{"compound": "hole carrier in MgO with applied lattice strains of +2% and −1%", "method": "HSE with exact exchange tuned to Koopmans' condition for each design", "carrier self-trapping energy (Est) [eV]": 0.381, "energy barrier for hopping [eV]": 0.126, "optical depth of the localised level [eV]": 1.80, "remaining energy (after removal of the hole) [eV]": 0.000}
{"compound": "hole in corundum-structured Al2O3 under strains of 0% and −1%", "method": "HSE with exact exchange tuned to Koopmans' condition for each design", "carrier self-trapping energy (Est) [eV]": 0.697, "energy barrier for hopping [eV]": 0.124, "optical depth of the localised level [eV]": 2.52, "remaining energy (after removal of the hole) [eV]": 0.000}
{"compound": "hole in rutile SnO2 under strains of +2% and −1%", "method": "PBEsol+U", "carrier self-trapping energy (Est) [eV]": 1.08, "energy barrier for hopping [eV]": 0.497, "optical depth of the localised level [eV]": 2.56}
{"compound": "hole in corundum-structured In2O3 under strains of +2% and 0%", "method": "PBEsol with a tuned U", "carrier self-trapping energy (Est) [eV]": 0.353, "energy barrier for hopping [eV]": 0.324, "optical depth of the localised level [eV]": 1.62}